| crystal | symmetry | theory | result |
|---|---|---|---|
| tetragonal ZrTiZn | P4/nmm | r2SCAN+SOC | heat of formation -0.18 eV atom⁻¹ |
| tetragonal Pt₂CuAl | I4/mmm | DFT-LDA | density of states within about 0.2 eV of the Fermi energy 0.237 states/eV per atom; average vF 9.714 10⁵ m/s |
| hexagonal Au₃Sn₂In | P-6m2 | DFT (PBEsol) | volume per atom 22.0 Å3/atom |
| CaAgSeBr | R-3m | r2SCAN+D3(BJ) | volume per atom 26.3 Å3/atom |